Calculated properties

| formula | space group | case | functional | result |
|---|---|---|---|---|
| AlB2-type hafnium diboride | P6/mmm, No. 191 | +2.25% biaxial strain parallel to (10-10) | PET-MAD-S 1.6 (machine-learned potential) | elastic strain energy 14.34 meV per atom; average in-plane normal stress (+ tensile, − compressive) 9.904 GPa |
| orthorhombic monochlorogermane | Cmc2_1, No. 36 | under 4.5 GPa pressure | HSE06+D3 | longest H–X distance (X = first-shell neighbor) 1.504 Å; ΔV/V -25.40 % |
| tetragonal AlAu5Li | P4/mmm, No. 123 | - | PET-OMat-S (machine-learned potential) | atomic volume 17.7 Å³ per atom |
| cubic gallium monoselenide | Fm-3m, No. 225 | - | HSE06+D3(BJ) | electronic DOS in a window of about ±0.2 eV centered on the Fermi energy 0.370 states/eV per atom; Fermi velocity averaged over the Fermi surface 10.74 10⁵ m/s |